In₃Ir₂ in P3̄m1 | PBEsol | elastic stiffness c33 280.0 GPa | elastic stiffness c44 48.90 GPa | VRH Poisson's ratio 0.341 | isotropic aggregate VP 4.200 km s⁻¹ | vt (polycrystal) 2.065 km s⁻¹ | ΘD (elastic) 257.9 K
Cr3Si-type trimolybdenum silicide, Co-for-Mo substitution (Co_Mo), 1 in 24 | HSE06 | density of states within about 0.4 eV of the Fermi energy 0.381 states/eV per atom | near-EF spin polarization 0.37 % | M_tot per cell 2.534 μB | max. atomic spin moment ms 2.152 μB
AlGa₃P₂Sb₂ in C2, Ge-for-P substitution (Ge_P), 1 in 8 | r2SCAN | computed largest spacing between adjacent energy levels near the Fermi level 0.990 eV | computed E_gap (HOMO-LUMO) 0.000 eV
AlIn₂N₇Sc₄ in Cm, neutral In vacancy (V_In) (site 2 of 2), 42-atom cell | DSH | computed largest spacing between adjacent energy levels near the Fermi level 1.181 eV | computed E_gap (HOMO-LUMO) 0.000 eV | M_tot per cell 3 μB | max. atomic spin moment ms 0.611 μB